{"compound": "Sr5Cu2F12", "space_group": "I4/mmm", "method": "r2SCAN+rVV10", "density [g/cm3]": 4.43, "signed distance to the hull of all other phases (positive above) [meV/atom]": 53, "cohesive energy [eV/atom]": 5.13}